Computed values

compound, system, method, remark, minimum E_seg with respect to an equivalent bulk RuAl site (negative if bound) [eV]
interstitial N at the Σ7 (321)[-111] symmetric tilt grain boundary in CsCl-type RuAl, solute concentration per unit boundary area: 1.0 nm⁻², GGA-PBEsol, not checked against measurements, -0.79